DFT results

When ZrNbV2Ge2 in P4mm is calculated with DFT-r2SCAN, the bulk modulus B_0 is 156 GPa.

When Ca2Cu4GaSi3 in P4mm is calculated with DFT-r2SCAN, the bulk modulus B_0 is 94 GPa.

We ran DFT-r2SCAN on ordered Hg0.5Cd0.5Se2C2N2 in I-4 and found that its bulk modulus B_0 is 8 GPa.

We ran DFT-r2SCAN on Ta3PdN in Cmcm and found that its bulk modulus B_0 is 256 GPa.

We ran DFT-r2SCAN on Pt2Cu2Ge in R-3m and found that its bulk modulus B_0 is 194 GPa.

When AuSb in Fm-3m is calculated with DFT-r2SCAN, the bulk modulus B_0 is 94 GPa.

We ran r²SCAN+rVV10 on Cd2AsCl2 in P2_1/c and found that its bulk modulus B_0 is 40 GPa.

We ran DFT-r2SCAN on La2RhSi2 in C2/m and found that its bulk modulus B_0 is 74 GPa.

We ran DFT-r2SCAN on TiNiZn5 in P4/mmm and found that its bulk modulus B_0 is 111 GPa.

We ran DFT-r2SCAN on ordered Mg0.5Hg0.5S in P3m1 and found that its bulk modulus B_0 is 59 GPa.

When Cu2UO2(PO4)2 in C2/m is calculated with DFT-r2SCAN, the bulk modulus B_0 is 87 GPa.

When Fe3GeC in C2/c is calculated with DFT-r2SCAN, the bulk modulus B_0 is 153 GPa.

We ran DFT-r2SCAN on BaCu2SnS4 in C2 and found that its bulk modulus B_0 is 39 GPa.

We ran DFT-r2SCAN on BaIn4Ga in Cmcm and found that its bulk modulus B_0 is 38 GPa.

When Zr6VTe2 in P-62m is calculated with DFT-r2SCAN, the bulk modulus B_0 is 108 GPa.

We ran DFT-r2SCAN on Mg3ZnO4 in P-43m and found that its bulk modulus B_0 is 131 GPa.

We ran r²SCAN+rVV10 on CuC10N4H4S4Cl2 in P-1 and found that its bulk modulus B_0 is 19 GPa.

We ran DFT-r2SCAN on Sc2Nb2C3 in C2/m and found that its bulk modulus B_0 is 165 GPa.

When AgAlSiSe4 in I-4 is calculated with r²SCAN+rVV10, the bulk modulus B_0 is 39 GPa.

We ran DFT-r2SCAN on RhPd4Zn5 in P4/mmm and found that its bulk modulus B_0 is 168 GPa.

When Ho2Fe2Si2C in C2/m is calculated with DFT-r2SCAN, the bulk modulus B_0 is 112 GPa.

When MgSiO3 post-perovskite in Cmcm is calculated with DFT-r2SCAN, the bulk modulus B_0 is 225 GPa. When it is measured, the bulk modulus is 205.4 GPa (post-perovskite, zero-pressure value from equation-of-state fit to high-pressure data, laser-heated diamond anvil cell).

We ran r²SCAN+rVV10 on MgIn4S7 in P-3m1 and found that its bulk modulus B_0 is 43 GPa.

We ran DFT-r2SCAN on Sr3Ir2O9 in R-3c and found that its bulk modulus B_0 is 91 GPa.

When NdS2 in P2_1/c is calculated with DFT-r2SCAN, the bulk modulus B_0 is 80 GPa.

When YScSb2 in R-3m is calculated with r²SCAN+rVV10, the bulk modulus B_0 is 69 GPa.

We ran r²SCAN+rVV10 on C16H8Cl2Cu2N4O2 in P-1 and found that its bulk modulus B_0 is 22 GPa.

We ran DFT-r2SCAN on SrCu6Si2 in P4/mmm and found that its bulk modulus B_0 is 107 GPa.

When EuC6 in P6_3/mmc is calculated with DFT-r2SCAN, the bulk modulus B_0 is 160 GPa.

We ran DFT-r2SCAN on Sr3Pd7Zn2 in R-3m and found that its bulk modulus B_0 is 95 GPa.

When V3MoO6 in R3 is calculated with r²SCAN+U, the bulk modulus B_0 is 216 GPa.

We ran r²SCAN+rVV10 on SnGe2F6 in C2/c and found that its bulk modulus B_0 is 15 GPa.